Simulation summary

Compound	Symmetry	Case	Method	Density of states N(E) averaged over approximately EF ± 0.4 eV [states/eV per atom]
Nb2W2S7Se	Pm	neutral S vacancy (site 7 of 7), 24-atom cell	GFN1-xTB (tight binding)	0.481
Ni₂In₃	P-3m1, #164	Sn_In (6-fold site), on 1 of 18 sublattice sites	r2SCAN meta-GGA	0.327
Ag9In2Sn	P-3m1	-	DFT (PBE)	0.290
Au₂In₃Sn	R3m, #160	Bi_Sn, on 1 of 4 sublattice sites	r2SCAN+SOC	0.342